r2SCAN on HSE06 geometries predicts that the complex formed by substitutional indium and substitutional sulfur (In_Ge–S_Ge) in Ge (at the measured lattice, charge 0, spin 1/2, about C3v symmetry, nucleus: Ge with 4 Ge at 2.45 to 2.46 Å, 9.8 Å from the atom with the most spin, mean of 3 alike) (remark: the cell is far too small for this state; sensitive to the k-mesh; rough, as it's sensitive to the k-mesh; the isotropic part lacks core polarization) has an a_iso(⁷³Ge) of -6.99 MHz and a b(⁷³Ge) (hyperfine tensor with A∥ = a + 2b) of -0.11 MHz.
HSE predicts that Zn on Ge's site in rutile GeO2 [P42/mnm] (charge +1, spin 3/2, about C2h symmetry, nucleus: Ge with 6 O at 1.82 to 1.93 Å, 1.93 Å from the atom with the most spin, mean of 2 alike) (remark: the isotropic part lacks core polarization) has an a_iso(⁷³Ge) of 4.89 MHz and a b(⁷³Ge) (hyperfine tensor with A∥ = a + 2b) of -0.10 MHz.
PBEsol on HSE06 geometries gives an iron-on-silicon substitution (Fe_Si) in zinc-blende SiGe [F-43m, #216] (an ordered alloy, charge -2, spin 2, about Td symmetry, nucleus: Ge with 4 Si at 2.40 Å, 9.09 Å from the atom with the most spin, mean of 12 alike) (remark: a mean over unlike nuclei or directions; the isotropic part lacks core polarization) an a_iso(⁷³Ge) of 0.06 MHz and a b(⁷³Ge) (hyperfine tensor with A∥ = a + 2b) of -0.02 MHz.